Calculated properties

reaction O2* → 2 O* on Ni-terminated δ-Ni2Si(100) (axes b < a < c)
functional: r2SCAN+rVV10//rev-vdW-DF2
remark: not checked against measurements
reaction energy (each species adsorbed separately): -3.91 eV

bare Ir(111), surface Ir atom (bonded to 9 Ir, and to C of the adsorbate; 0.1 Å above the adsorbate-free surface's top heavy atom) beside the adsorbed product of the step GaMe3 → GaMe2* + Me*, coverage 0.98 per nm²
functional: RPBE ΔSCF on r2SCAN+rVV10 geometries
remark: its lab check passed, but had no case like this; the product may have lower forms
core-level Ir 4f7/2 binding energy (from the Fermi level, calibrated to one measured line): 60.48 eV
core-level Ir 4f7/2 binding-energy shift (relative to the substrate's own line): -0.32 eV

gas-phase dissociative ionization e⁻ + Ga(vinyl)3 → Ga(vinyl)2⁺ + C2H3 + 2 e⁻
functional: ωB97M-V//ωB97X-D3(BJ)
remark: not checked against measurements
thermochemical threshold energy at 0 K: 9.64 eV

gas-phase dissociative electron attachment e⁻ + VO(OMe)3 → V(OMe)3 + O⁻
functional: r2SCAN-D4//ωB97X-D3(BJ)
remark: not checked against measurements
thermochemical threshold energy at 0 K: 5.32 eV

substitutional Sb atom in the top layer of Ru(0001)
functional: rev-vdW-DF2
height of Sb above the clean surface's top atoms: 0.46 Å
displacement of Sb from the lattice site: 0.46 Å
distance from Sb to the nearest Ru: 2.83 Å
Bader charge of Sb: 0.14 e
largest displacement of a host atom: 0.09 Å

an O vacancy holding one H in amorphous In-Ga-Zn oxide (In:Ga:Zn = 2:3:1), charge 0, with H bonded to In at 1.94 Å, In at 2.08 Å, and 2.59 Å from the nearest O
functional: DFT (r2SCAN)
remark: a learned potential made the glass
Bader charge of H: -0.48 e

bare TiN(100) vs. a-SiO2, σ(OH) = 4.1 nm⁻², initial uptake of bis(ethylbenzene)molybdenum after the inhibitor acetic acid (100 Pa; a full layer wherever it stays), 10 Pa precursor partial pressure
functional: transition-state theory on r2SCAN+rVV10 (no better than guessing on published processes)
remark: this method missed its lab check on sticking probabilities; first steps on ideal surfaces, not a film's selectivity; one patch of a glass that a learned potential made; the limits are for a further step that takes 1 s or no time; the slab has a lower form; this approach missed its lab check on selectivity; uptake on SiO2 is rough; uptake on TiN(100) is rough
lower limit of log10 of the uptake rate on TiN(100) over that on SiO2 (150 °C): -19.3
lower limit of log10 of the uptake rate on TiN(100) over that on SiO2 (250 °C): -15.6
upper limit of log10 of the uptake rate on TiN(100) over that on SiO2 (150 °C): -17.6
upper limit of log10 of the uptake rate on TiN(100) over that on SiO2 (250 °C): -14.2

monoclinic HfO2 (P21/c), C on O's site next to N on O's site, charge +3, on the O site with 3 Hf at 2.04 to 2.14 Å, atom: Hf with 5 O at 2.00 to 2.11 Å, 1 N at 2.33 Å and 1 C at 2.47 Å, 2.3 Å from the defect
functional: PBEsol ΔSCF on r2SCAN geometries
remark: such values missed their lab check, which had only other elements; the frozen core may make Hf's shifts 10 to 20% too large
core-level Hf 4f binding-energy shift (relative to the perfect crystal): 0.91 eV

appearance of I⁺ from gaseous MoO2ClI under electron impact (co-products: MoO2Cl + 2 e⁻)
functional: B2GP-PLYP-D3(BJ)//ωB97X-D3(BJ)
remark: not checked against measurements; includes a large, rough spin-orbit shift
thermochemical threshold energy at 0 K: 13.42 eV

non-crystalline In–Ga–Zn oxide with [In]:[Ga]:[Zn] = 1:1:2, O atom (bonded to 1 In, 1 Ga and 2 Zn; 2.89 Å from the defect) at an O vacancy (charge 0; the missing O was bonded to 2 Ga and 1 Zn; nearest metals Ga at 1.4 Å, Ga at 1.4 Å, Zn at 2.1 Å, In at 3.1 Å and Zn at 3.2 Å)
functional: LAK on r2SCAN geometries
remark: such values missed their lab check; a learned potential made the glass; the sign means little, as η is near 1
quadrupole coupling C_Q of ¹⁷O: 2.04 MHz

missing O atom with N added, near the boundary of amorphous Al2O3 on amorphous InGaZnO4, depth in a-Al2O3 = 5.1 Å, relative to interface 2
functional: hybrid DFT (HSE06)
remark: one site in one model; this method missed its lab check
isotropic N-14 hyperfine coupling of the atom with the most spin (charge state +2): 29.2 MHz

single gas-phase pair of neutral C and Na atoms, lowest-energy state found, zero impact parameter, as a function of c.m. collision energy
functional: scalar-relativistic LDA
remark: not checked against measurements
distance of closest approach (at 1000 eV): 0.2574 Å
distance of closest approach (at 3000 eV): 0.140 Å

amorphous In-Ga oxide (In:Ga = 3:1), Ga atom (bonded to 4 O; 3.76 Å from the defect) (the higher in coupling of 2 such) at interstitial H (charge -1; as H on metal; nearest metals In at 1.9 Å, In at 2.0 Å, In at 3.2 Å, In at 3.4 Å and In at 3.5 Å)
functional: LAK on r2SCAN geometries
remark: such values missed their lab check; a learned potential made the glass; usually not the lowest form at this charge
quadrupole coupling C_Q of ⁷¹Ga: 15.3 MHz

non-crystalline In–Ga–Zn oxide with [In]:[Ga]:[Zn] = 4:2:3, O atom (bonded to 3 In and 1 Ga; 3.34 Å from the defect) at interstitial H (charge -1; as a hydroxyl; nearest metals In at 2.6 Å, In at 2.8 Å, Zn at 2.8 Å, In at 2.9 Å and Zn at 3.0 Å)
functional: DFT (r2SCAN)
remark: such values missed their lab check; a learned potential made the glass; it may ionize in a larger cell; metals trap two of the electrons, and in HSE06 such forms are almost never as stable as charge +1
quadrupole coupling C_Q of ¹⁷O: 2.52 MHz
field-gradient asymmetry η: 0.76

non-crystalline In–Ga–Zn oxide with [In]:[Ga]:[Zn] = 1:3:6, O atom (bonded to 3 Zn; to 4 Zn without the defect; 1.90 Å from the defect) at interstitial H (charge +1; as a hydroxyl; nearest metals Zn at 2.4 Å, Zn at 2.5 Å, Zn at 2.6 Å, Zn at 2.8 Å and Zn at 2.9 Å)
functional: DFT (r2SCAN)
remark: such values missed their lab check; a learned potential made the glass; includes a lasting rearrangement of the glass
quadrupole coupling C_Q of ¹⁷O: 2.91 MHz
field-gradient asymmetry η: 0.03

Al(CH3CH(CH2)CH3)F2(ad) dissociation to AlF2(ad) + CH3CH(CH2)CH3(ad) over RuAl(100) (Al termination)
functional: RPBE//rev-vdW-DF2
remark: this method puts whole depositions too far uphill
reaction energy (each species adsorbed separately): 0.77 eV

orthorhombic LaPdSn2 intermetallic (No. 63), r2SCAN-relaxed structure, a < c < b
functional: LAK + Boltzmann transport with a constant relaxation time
remark: the same calculation in r2SCAN missed its lab check on Hall coefficients for a constant mean free path; a component's sign depends on the scattering that is assumed; so anisotropic that a polycrystal's value can lie far from the mean
ordinary weak-field Hall coefficient at 295 K (negative if electron-like) (field along a): 7.52 ×10⁻¹⁰ m³/C
ordinary weak-field Hall coefficient at 295 K (negative if electron-like) (field along b): 0.555 ×10⁻¹⁰ m³/C
ordinary weak-field Hall coefficient at 295 K (negative if electron-like) (field along c): 0.589 ×10⁻¹⁰ m³/C
ordinary weak-field Hall coefficient at 295 K (negative if electron-like) (averaged over directions): 2.89 ×10⁻¹⁰ m³/C

adsorbed atomic H on Si-terminated, (112)-oriented tetragonal MoSi2 predosed with Mo to a coverage of 19.4 × 10¹⁴ atoms/cm², 1.24 nm² of surface per periodic cell
functional: r2SCAN+rVV10//rev-vdW-DF2
remark: the same calculation in rev-vdW-DF2 missed its lab check on clean surfaces; an adsorbed state may be short-lived
formation energy (against H2(g)): -0.81 eV
change in adsorption energy from the clean surface (positive if weaker): -0.19 eV

aqueous cleavage of the Ge-H bond of GeH(GeH3)2-H (a cluster model of germanium) by water (helped by ethylenediamine), 3 additional explicit water molecules, 1 M etchant, associative mechanism
functional: LC-ωPBE-D3(BJ)/SMD//B3LYP-D4
remark: this method missed its lab check; rough, as its top isn't a saddle; ωB97M-V's barriers for Ge and SiGe are far above those from measured etch rates
Gibbs energy barrier at 25 °C (largest rise from the reactants or any minimum reached first): 151.0 kJ/mol
log10 of the Eyring rate per bond in s⁻¹ (25 °C, 1 mol/L of etchant): -13.7

bare Si(100), with buckled dimers (p(2×2)), N atom (bonded to N, and to Si of the surface) of intact adsorbed N2O, coverage 0.85 per nm²
functional: r2SCAN on r2SCAN+rVV10 geometries
remark: at best metastable, as a reacted form is lower
Bader charge of N (ground state): -0.84 e

triclinic RhBi2 intermetallic (No. 2), crystal structure from r²SCAN, cell edges a, b, c in order of increasing length
functional: r2SCAN + Boltzmann transport with a constant mean free path
remark: not checked against measurements; without dispersion, so weakly bound layers or chains may lie too far apart
transverse orbital magnetoresistance Δρ/ρ (averaged over three axes, with field times mean free path at 100 T nm): 6.0 %
transverse orbital magnetoresistance Δρ/ρ (averaged over three axes, with field times mean free path at 1000 T nm): 140 %
longitudinal orbital magnetoresistance Δρ/ρ (averaged over three axes, with field times mean free path at 100 T nm): 2.8 %
longitudinal orbital magnetoresistance Δρ/ρ (averaged over three axes, with field times mean free path at 1000 T nm): 42 %

borophosphosilicate glass with a 3:2:14 molar ratio of boron to phosphorus to silicon (model composition Si28B6P4O75), one HF molecule, bottleneck geometry for a single cell: centre to nearest atom of the empty glass 2.22 Å, shortest guest–glass separation H···O 2.35 Å
functional: rev-vdW-DF2 on r2SCAN+rVV10 geometries
remark: not checked against measurements; the glass is a bond-switching model; for the intact gas, which may also react with the glass
barrier to permeation (highest point of the easiest path through the glass, relative to the free gas): -0.02 eV
barrier to diffusion (highest point of the easiest path through the glass, relative to the lowest site): 0.51 eV

alpha-quartz SiO2, Os incorporated on the Si sublattice, μ_tot(q = -2) = 2 μB, μ_tot(q = -3) = 3 μB
functional: hybrid DFT (HSE06)
remark: an unsure charge correction
mass-weighted displacement ΔQ between the charge states (-2/-3): 4.01 amu^½ Å
largest displacement of an atom between the charge states (-2/-3): 0.35 Å

surface decomposition of Si2H6* to SiH3SiH2* + H* on the Si termination of TiSi2(111) in the C54 phase
functional: harmonic transition-state theory on RPBE//rev-vdW-DF2
log10 of the backward rate constant in s⁻¹ (300 °C, per site at unit coverages): 9.8
log10 of the reaction probability per collision from the gas (300 °C): -5.7